Calculated properties

r²SCAN gives La2FeScSe6 (Fm-3m) (remark: doubtful) a total magnetic moment per atom of 0.10 μ_B/atom.
r²SCAN predicts that Rh4CoAl5 (P4/mmm) has a total magnetic moment per atom of 0.05 μ_B/atom.
optB88-vdW gives C8H32B6CrO2 (P2_1/c) (under 4.5 GPa) (remark: not the ground state; doubtful: the run may have ended in a false, metastable or unconverged electronic or spin state) a total magnetic moment per atom of 0.04 μ_B/atom.
r2SCAN+SOC gives BaCrS2 (P4/nmm) (+1.5% equibiaxial strain in (001)) a total magnetic moment per atom of 1.00 μ_B/atom.
GGA-PBEsol gives Pd8Mn (I4/mmm) a total magnetic moment per atom of 0.57 μ_B/atom.
r2SCAN50 gives Na2PbMnP2O8 (P-3m1) a total magnetic moment per atom of 0.36 μ_B/atom.
WC predicts that CrGa (Fd-3m) has a total magnetic moment per atom of 0.00 μ_B/atom.
SCAN+rVV10 predicts that Mn2IrO4 (P2/m) has a total magnetic moment per atom of 1.29 μ_B/atom.
DFT-LDA gives FePt6In (P4/mmm) a total magnetic moment per atom of 0.54 μ_B/atom.
rev-vdW-DF2 gives manganese ditelluride (MnTe2) (Cmce) (-1.6% equibiaxial strain in (001)) a total magnetic moment per atom of 0.88 μ_B/atom.
r²SCAN predicts that Mo2Ni3Au3 (Pmmn) (at the lattice parameters of Mo2Pd3Au3) has a total magnetic moment per atom of 0.37 μ_B/atom.
r²SCAN gives Mg2GdCu (I4/mmm) a total magnetic moment per atom of 0.00 μ_B/atom.
r²SCAN predicts that Ba2MnTeO6 (P4/mmm) (P4/mmm chemical order, 67% hetero-pairs) has a total magnetic moment per atom of 0.45 μ_B/atom.
GGA-PBEsol predicts that CrGeF4 (C2/c) (remark: not the ground state) has a total magnetic moment per atom of 0.67 μ_B/atom.
GGA-PBEsol gives NaLiCuF6 (P-31c) a total magnetic moment per atom of 0.11 μ_B/atom.
HSE predicts that LaMn2SiN (Cmcm) has a total magnetic moment per atom of 0.00 μ_B/atom.
HSE predicts that cesium manganese bromide (CsMnBr3) (P6_3/mmc) (-2% equibiaxial strain in (0001)) (remark: not the ground state) has a total magnetic moment per atom of 1.00 μ_B/atom.
SCAN+rVV10 predicts that FeGe2F6 (P-1) (-3% equibiaxial strain in (001)) has a total magnetic moment per atom of 0.44 μ_B/atom.
r2SCAN+D3(BJ) predicts that TaTiVZrS8 (P2/m) has a total magnetic moment per atom of 0.16 μ_B/atom.
r2SCAN+D3(BJ) predicts that TiScBr6 (R-3) (at the lattice parameters of TiGaBr6) has a total magnetic moment per atom of 0.12 μ_B/atom.
rev-vdW-DF2 predicts that V2MoS4Se2 (P-6m2) has a total magnetic moment per atom of 0.16 μ_B/atom.
DFT-LDA predicts that PtNO2F6 (Cmmm) (ε_[010] = +0.8%, uniaxial) has a total magnetic moment per atom of 0.10 μ_B/atom.
r2SCAN+rVV10 gives CoTeMoO6 (P2_12_12) (remark: not the ground state) a total magnetic moment per atom of 0.33 μ_B/atom.
GGA-PBEsol gives TmMn2Sn2 (I4/mmm) a total magnetic moment per atom of 1.21 μ_B/atom.